Calculated properties

[PBEsol] Mg2SnS3 (space group P-3m1): E_f = -1.10 eV per atom
[WC] AsS2SeTl3 (space group Cm): E_f = -0.27 eV per atom